{"formula": "ZrPtPdIn", "sg": "F-43m", "xc": "r2SCAN meta-GGA", "DOS near EF (about ±0.4 eV) [states/eV per atom]": 0.539}
{"formula": "BaAg2BiAs", "sg": "P4/nmm", "case": "Rb substituting for Ba, 1 in every 8 substituted", "xc": "r2SCAN meta-GGA", "DOS near EF (about ±0.4 eV) [states/eV per atom]": 0.279}
{"formula": "TaMo3Se8", "sg": "P-6m2", "case": "Bi substituting for Se (site 3 of 4), dopant: Bi, 12.5%", "xc": "DFT-LDA", "DOS near EF (about ±0.4 eV) [states/eV per atom]": 0.354}
{"formula": "Zr2TiMoC4", "sg": "R3m", "case": "Ge substituting for C (next to 3 Mo and 3 Zr), 1 in 16", "xc": "OFR2", "remark": "doubtful: the cell, or its vacuum, may be too small for this result", "DOS near EF (about ±0.4 eV) [states/eV per atom]": 0.227}
{"formula": "PdSnSe3", "case": "2D sheet", "xc": "r²SCAN+D3(BJ)", "remark": "doubtful: the average over energy may be far from the value at the Fermi level itself, and can even change the other way", "DOS near EF (about ±0.4 eV) [states/eV per atom]": 0.425}
{"formula": "TaPd9Zn2", "sg": "P4/mmm", "xc": "DFT (PBEsol)", "DOS near EF (about ±0.4 eV) [states/eV per atom]": 0.724}
{"formula": "Pd2In", "sg": "Pnma", "xc": "DFT (PBEsol)", "DOS near EF (about ±0.4 eV) [states/eV per atom]": 0.405}
{"formula": "BaPbCu2Te4", "sg": "Imma", "xc": "OFR2", "DOS near EF (about ±0.4 eV) [states/eV per atom]": 0.234}